Calculated properties

atomic I adsorbed on Si-terminated C54-TiSi2(111) precovered with 8.8 Br per nm², simulation cell of 1.36 nm² in the surface plane by rev-vdW-DF2 (remark: this method missed its lab check on clean surfaces; the surface itself rearranges; the layer has a lower arrangement that the search missed; the search may have missed a lower arrangement of the layer; may include a further rebuilding of the surface; the layer is metastable) => adsorption energy (negative values indicate binding) -1.80 eV, ΔΔE_ads vs. clean surface (positive = weaker binding) 0.66 eV
SiHCl₃ on dehydrated amorphous SiO₂ with strained, exposed Si and 1.4 free OH/nm², coverage 0.69 × 10¹⁴ cm⁻², molecular state by r²SCAN+rVV10 (remark: this method missed its lab check; one small patch, and a learned potential made the glass; the surface is metastable, as it has a lower form; at best metastable, as a reacted form is lower in r2SCAN+rVV10) => E_ads (negative for stable adsorption) -0.57 eV
NH₂ adsorbate on the (110) face of chlorinated rutile TiO₂, 2.6 terminal Cl/nm² and 2.6 bridging Cl/nm², coverage 0.87 × 10¹⁴ cm⁻², molecular state by ωB97M-V//r²SCAN+rVV10 (remark: not checked against measurements; depends on the slab's thickness) => E_ads (negative for stable adsorption) -1.48 eV
CH₂CCH₂ on Co(0001) by r²SCAN+rVV10//rev-vdW-DF2 (remark: the same calculation in rev-vdW-DF2 missed its lab check; the program warned about an electronic state) => adsorption energy (negative values indicate binding) -1.82 eV, formation energy with CH₄(g) and H₂(g) as reference states 3.38 eV
acetic acid adsorbed on a free monolayer of WSe2, coverage 0.66 × 10¹⁴ cm⁻², molecular state by ωB97M-V//r²SCAN+rVV10 (remark: not checked against measurements) => E_ads (negative for stable adsorption) -0.35 eV
SiH3(NiPr2) adsorbed on hydroxylated hexagonal La2O3(0001), with 10.0 OH per nm², coverage 0.83 per nm², intact by rev-vdW-DF2//r²SCAN+rVV10 (remark: not checked against measurements; one of several forms of this termination; the surface is metastable, as it has a lower form) => E_ads (negative for stable adsorption) -0.75 eV
Rh(acac)3 adsorbed on Rh(111) precovered with 5.1 O per nm², 1.57 nm² cell, acac: acetylacetonate by r²SCAN+rVV10//rev-vdW-DF2 (remark: the same calculation in rev-vdW-DF2 missed its lab check on clean surfaces; the slab's lower magnetic state isn't used) => adsorption energy (negative values indicate binding) -2.57 eV, ΔΔE_ads vs. clean surface (positive = weaker binding) 0.70 eV
Si-terminated MoSi₂(101̄1) slab (hexagonal bulk structure) with MoO₂I₂ adsorbed by optB88-vdW//rev-vdW-DF2 (remark: the same calculation in rev-vdW-DF2 missed its lab check) => adsorption energy (negative values indicate binding) -3.61 eV, formation energy ΔE_f with respect to solid molybdenum and gaseous HI, H₂O and H₂ -4.52 eV